DFT results

formula; case; functional; remark; result
activated complex for oxygen diffusion into the (111) face of rhodium; 3 O adatoms per cell (5.3 per nm²), the least tightly bound one between its lowest-energy adsorbed and absorbed (up to 2.15 Å deep) states, the rest staying on the surface; rev-vdW-DF2; -; "maximum host-atom displacement induced by all O atoms in the cell 0.92 Å; E_strain of the host lattice (whole cell, due to all O atoms) 2.00 eV"
interstitial H impurity in the subsurface of Mo(321) (stepped); 1.8 H nm⁻², minimum-energy subsurface site no deeper than 2.15 Å; rev-vdW-DF2; -; "maximum atomic displacement d_max in the host 0.12 Å; elastic strain energy stored in the host lattice 0.21 eV"
activated complex for boron diffusion into the (0001) face of ruthenium; 1.7 B atoms per nm², between the lowest-energy surface and subsurface (depth ≤ 2.15 Å) sites; rev-vdW-DF2; -; "maximum atomic displacement d_max in the host 0.35 Å; elastic strain energy stored in the host lattice 1.58 eV"
transition state for diffusion of O into the Si-terminated C54-TiSi2(111) surface; axes a < b < c, 1.5 O atoms/nm², between its most stable site up to 2.15 Å deep and that 2.15 to 4.3 Å deep; rev-vdW-DF2; the clean surface is partly reconstructed; "maximum atomic displacement d_max in the host 0.52 Å; elastic strain energy stored in the host lattice 1.27 eV"